First-principles data

Q: What does HSE06 + one-dimensional multiphonon theory give for Co on Al's site in α-Al2O3 (R-3c) (net spin 2 μB at charge 0 and 3 μB at charge -1, in a metastable form at charge 0) (remark: a lower electronic state was found; from an extrapolated curve; other routes probably dominate; such values missed their lab check badly, and real capture can be far faster)?
A: The direct non-radiative multiphonon capture cross-section for holes at 300 K, defect initially in charge state -1 is 4.4e-19 cm², the direct non-radiative multiphonon capture cross-section for holes at 150 K, defect initially in charge state -1 is 5e-19 cm², the direct non-radiative multiphonon capture cross-section for holes at 450 K, defect initially in charge state -1 is 6.5e-19 cm², the direct multiphonon rate coefficient for hole capture at T = 300 K into the defect with initial charge q = -1 is 3.5e-12 cm³/s and the thermal activation energy of σp near 300 K, hole capture by the defect in charge state -1 is 0.01 eV.

Task: estimate the r2SCAN+rVV10 result for the etch step (*N)SiF3 + COF2(g) → *N(COF) + SiF4(g) (COF2 breaking the last Si-N back bond; once the site has reacted with 2 HF; the site also has a dative bond) on β-Si3N4(0001) surface with 6.0 NH2 groups and 6.0 NH groups per nm² (1.50 nm² supercell) (remark: other bonds change too; the reference surface relaxed to a lower form).
Answer: newly formed N–C bond distance in the product state 1.34 Å

Q: What does LAK on r2SCAN geometries give for an O atom (bonded to 3 Ga and 1 Zn; to 2 Ga and 2 Zn without the defect; 3.82 Å from the defect) at an O vacancy (charge 0; the missing O was bonded to 2 Ga and 2 Zn; nearest metals Zn at 2.1 Å, Ga at 2.2 Å, Ga at 2.2 Å, Zn at 2.3 Å and Ga at 3.5 Å) in amorphous Ga-Zn oxide (Ga:Zn = 2:1) (remark: such values missed their lab check; a learned potential made the glass)?
A: The ¹⁷O C_Q is -2.35 MHz.

Task: estimate the r2SCAN+rVV10 result for a free-standing (111) slab of polar orthorhombic (Pca21) HfO2 with 8 cation layers (polar axis [001], F-substituted surfaces, 4 O per 45 Å² on each face exchanged for 2 F apiece) (remark: not checked against measurements).
Answer: vacuum level (VL) offset of the +P face with respect to the −P face -1.93 eV and ionisation energy minus that of the adsorbate-free film (taken from the bulk valence band edge, mean of both sides) 1.39 eV

Q: What does r2SCAN-D4//ωB97X-D3(BJ) give for the protolysis MoO2F2 + CH3CH(CH3)OH → MoO2(CH3CH(CH3)O)F + HF (gas phase) (remark: the same calculation in ωB97M-V missed its lab check on transition metals' reaction enthalpies)?
A: The ΔH_rxn at 298 K is -1.1 kJ/mol.

Task: estimate the TASK on r2SCAN geometries result for InSb (F-43m) with Si on 1.56% of the In sites (2.3×10²⁰ cm⁻³) (periodic array of neutral dopants, at the undoped r2SCAN+rVV10 lattice, no spin-orbit coupling) (remark: not checked against measurements).
Answer: Fermi level position above the conduction band edge of the undoped host in the rigid-band approximation (RBA) at the same electron count 0.899 eV and density of states at EF with the host bands unperturbed and EF shifted to give the same electron concentration 1.9e+21 per eV per cm³

Task: estimate the r2SCAN on HSE06 geometries result for the point defect Re_Ga in monoclinic Ga2O3 (charge +3, spin 1/2, on the Ga site with 6 O at a mean 2.00 Å, about Cs symmetry, nucleus: Ga with 6 O at 1.89 to 2.16 Å, 3.17 Å from the atom with the most spin, mean of 2 alike) (remark: the isotropic part lacks core polarization; in a test radical the isotropic part was over 25% off the all-electron value).
Answer: gallium-69 contact hyperfine constant 137 MHz and ⁶⁹Ga anisotropic hyperfine parameter b (A∥ = a + 2b) 4.49 MHz

Q: What does LAK ΔSCF on r2SCAN geometries give for a Zn atom (with a share of the trapped electrons; neighbours O at 1.95, 1.96 and 2.50 Å; nearest metal Ga at 2.34 Å; 2.27 Å from the defect) at interstitial H (charge -1; as a hydroxyl; nearest metals Zn at 2.2 Å, Zn at 2.3 Å, Zn at 2.4 Å, Zn at 2.5 Å and Zn at 2.8 Å) in amorphous Ga-Zn-O with Ga:Zn = 1:1 (remark: not checked against measurements; a learned potential made the glass; metals trap two of the electrons; includes a lasting rearrangement of the glass; without the cell's charged background, about 0.2 eV higher per unit of positive charge)?
A: The Zn 2p BE shift vs. mean Zn BE of the defect-free film is 0.26 eV.

Task: estimate the rev-vdW-DF2 with HSE06 band edges result for the point defect Ti_i in tetragonal Al2SbAs (P-4m2, #115) (ordered compound, μi set to the pure elements) (remark: a lower state may be missing; not checked against measurements).
Answer: defect formation enthalpy with the Fermi energy at midgap 1.02 eV and stable charge state q at midgap EF 1 e

Q: What does HISS give for an O vacancy with added 2 H near the interface of SiO2 on the polar faces of GaN (1.4 Å into the amorphous SiO2 from interface 2, the N face, (000-1), of GaN against SiO2) (remark: one site in one model; a metastable level in HSE06; includes a wider rearrangement of the stack; the same calculation in HSE06 missed its lab check)?
A: The +2/+1 CTL relative to the GaN VBM is 3.19 eV.

Q: What does ωB97M-V/SMD//B3LYP-D4 give for aqueous Ge–Ge bond scission in the Ge model cluster Ge(OH)F2–GeH3 by HF (associative attack at 1 molar etchant, with 3 more water molecules included explicitly) (remark: this method missed its lab check)?
A: The Gibbs free energy of association of the separated reactants into the reactant complex at 25 °C is 23.9 kJ/mol, the ΔG_TS1 referenced to the separate reactants (Ge–F bond making and H transfer, T = 25 °C) is 27.2 kJ/mol, the relative Gibbs energy of the intermediate adduct (25 °C, separated reactants taken as zero) is 26.1 kJ/mol, the Gibbs free energy of TS2 (Ge–Ge cleavage and H transfer) relative to the separated reactants at 25 °C is 199.2 kJ/mol and the relative Gibbs energy of the post-reaction complex (25 °C, separated reactants as zero) is 26.3 kJ/mol.

Q: What does optB86b-vdW give for a parallel bilayer of H-WTe2 sliding from AbA BcB to AbA CaC stacking (sites lettered from the bottom, anions in capitals) (remark: not checked against measurements; sensitive to the choice of valence shells)?
A: The shear domain-wall energy per unit length in the FK model is 0.949 eV/nm, the tensile domain wall energy γDW from the Frenkel-Kontorova model is 1.468 eV/nm and the Frenkel–Kontorova width of a tensile-type domain wall is 5.59 nm.

Task: estimate the HSE06 on r2SCAN geometries result for an O atom (bonded to 3 In; 3.34 Å from the defect) at an O vacancy holding two H (charge 0; as two H on metals; the missing O was bonded to 3 In; nearest metals In at 1.8 Å, In at 2.3 Å, In at 2.4 Å, In at 3.1 Å and In at 3.3 Å) in amorphous In-Zn-O with In:Zn = 5:1 (remark: such values missed their lab check; a learned potential made the glass).
Answer: ¹⁷O C_Q 5.13 MHz

Q: What does r2SCAN with HSE06 band edges give for Er on Ta's site in Ta3N5 (Cmcm) (on the 4c site with 6 N neighbours at a mean 2.08 Å) (remark: a further charge may be stable)?
A: The upper limit of the stable charge-state range is 3 e.

Task: estimate the rev-vdW-DF2 result for decomposition of adsorbed CCCH2CH2CH(O)CO to adsorbed CCCH2CH2CHO and adsorbed CO on the Ir(100) surface.
Answer: stretched C–C distance of the dissociating bond in the transition state 2.13 Å, imaginary frequency of the transition state (magnitude, rigid slab) 475 cm-1, q_ads(TS), net Bader charge -0.88 e and change in forward activation energy on including zero-point energy -0.08 eV

Task: estimate the HSE06 on r2SCAN geometries result for an O vacancy holding one H (charge 0; as H on metal; the missing O was bonded to 3 In; nearest metals In at 2.2 Å, In at 2.3 Å, In at 2.4 Å, Zn at 3.2 Å and In at 3.7 Å) in low-density amorphous InGaZnO4 (4.75 g/cm³) (remark: not checked against measurements; a learned potential made the glass; it may ionize in a larger cell; this form is never the stable one in HSE06).
Answer: RMS field spread σB of the whole In, Ga and H EPR hyperfine pattern about its center of gravity 60.0 mT, second-moment width √M2 of the full In, Ga and H ESR hyperfine envelope omitting the nucleus with the largest share of M2 15.8 mT and spin PR (fraction of the ~170-atom supercell) 0.031

Task: estimate the HSE06//r2SCAN+rVV10 result for hydroxylated MgO(111) with 13.1 bridging OH/nm², plus 1.1 adsorbed HCl/nm² (surface unit cell of 0.92 nm²).
Answer: valence band maximum of the slab's upper half relative to vacuum -6.91 eV and E_CBM − E_vac for the slab's top half -1.62 eV

Task: estimate the r2SCAN on r2SCAN+rVV10 geometries result for a surface In atom (bonded to 3 P, and to O of the adsorbate; 2.6 Å below the adsorbate-free surface's top heavy atom) beside reacted RuO4 (split into O3Ru (on In and P) and O (on In and P)) on clean InP(110) (adsorbed at an areal density of 0.68/nm²) (remark: other products may be lower).
Answer: initial-state Bader charge of In (no core hole) 1.06 e and Bader charge of In with the core hole (hole charge included) 1.23 e

Task: estimate the r2SCAN+rVV10 result for one Kr atom on free-standing graphene with a ten-atom hole (two fused rings) whose 8 rim atoms each carry one H (at the top of the permeation barrier).
Answer: widening of the pore, nearest-H in-plane shift away from the guest, averaged 0.14 Å

Task: estimate the r2SCAN+rVV10 result for a C atom (in C5H12CuNO; bonded to H, O and 2 C) of the adsorbed product of the step Si-H* + Cu(dmap)2 → Si-Cu(dmap)* + Hdmap (dmap = 1-dimethylamino-2-propoxo) on silicon (100) surface in the 2×1 reconstruction with one hydrogen atom bonded to each dimer atom (adsorbed at an areal density of 0.85/nm²) (remark: the product may have lower forms).
Answer: interatomic distance between bonded C and H atoms 1.11 Å, interatomic distance between bonded C and O atoms 1.39 Å, C–C bond length 1.53 Å and z − z(top heavy atom of the adsorbate-free surface) 3.0 Å

Task: estimate the RPBE on r2SCAN geometries result for Ca diffusion by exchange with a vacancy in tetragonal Ti2N (P4_2/mnm, #136) (on the Ti sublattice, in a pair with one Ti vacancy) (remark: not checked against measurements; activation energies built on it missed their lab check).
Answer: migration barrier Em (∥ [001]) 2.28 eV, upper bound on the barrier to 3D long-range migration, Em 2.43 eV and energy of the highest solute–vacancy exchange transition state above the lowest-energy solute–vacancy pair 0.64 eV

Q: What does r2SCAN meta-GGA give for the point defect Au_i in GaP (remark: the spin is unsure; a lower state may be missing)?
A: The unpaired-electron count n_unp at a net charge of +1 is 0.0, the unpaired-electron count n_unp at a net charge of 0 is 1, the unpaired-electron count n_unp at a net charge of -1 is 0.0 and the local magnetic moment on the Au atom in charge state 0, within its PAW sphere is 0.01 μB.

Task: estimate the CCSD(T)//ωB97X-D3(BJ) result for the gas-phase dissociative electron attachment e⁻ + B(CH2Ph)Cl2 → BCl2⁻ + CH2Ph (remark: not checked against measurements).
Answer: thermochemical threshold at 0 K 2.55 eV

Q: What does LAK on r2SCAN geometries give for an O atom (of a hydroxyl; neighbours Ga at 1.94 Å (which has 4 O), Ga at 2.04 Å (6 O), In at 2.46 Å (3 O); H at 0.982 Å; 0.98 Å from the defect) at interstitial H (charge -1; as a hydroxyl; nearest metals Ga at 2.5 Å, Ga at 2.6 Å, In at 2.9 Å, In at 3.1 Å and Ga at 3.3 Å) in amorphous In-Ga oxide (In:Ga = 1:2) (remark: such values missed their lab check; a learned potential made the glass; it may ionize in a larger cell; metals trap two of the electrons, and in HSE06 such forms are almost never as stable as charge +1; the sign means little, as η is near 1)?
A: The ¹⁷O C_Q is -5.41 MHz and the EFG asymmetry parameter η is 0.85.